First-principles data

We ran r2SCAN on the C11b MoSi2(110) / 4 atomic planes of bcc W(110) / C11b MoSi2(110) junction (listed from the bottom up, matched at 4:10:4 surface cells, strained by up to 0.7%, each crystal's close-packed rows turned from the last one's by 4° then 4°) (remark: an idealized interface) and found that its interlayer spacing (between the lower MoSi2 and the W) is 2.32 Å, its shortest Si-W distance (between the lower MoSi2 and the W) is 2.60 Å and its shortest Mo-W distance (between the lower MoSi2 and the W) is 2.73 Å.

We ran r2SCAN on the Pd3Si-terminated Fe2P-type Pd2Si(0001) / 7 atomic planes of Ta-terminated rock-salt TaN(111) / Pd3Si-terminated Fe2P-type Pd2Si(0001) junction (listed from the bottom up, matched at 1:4:1 surface cells, strained by up to 2.7%, each crystal's close-packed rows turned from the last one's by 9° then 9°, the two leads aligned) (remark: an idealized interface; a layer is distorted or partly rebuilt; a lower structure may exist) and found that its interlayer spacing (between the TaN and the upper Pd2Si) is 2.13 Å, its shortest N-Si distance (between the TaN and the upper Pd2Si) is 3.58 Å, its shortest N-Pd distance (between the TaN and the upper Pd2Si) is 3.34 Å, its shortest Ta-Si distance (between the TaN and the upper Pd2Si) is 2.74 Å and its shortest Ta-Pd distance (between the TaN and the upper Pd2Si) is 2.67 Å.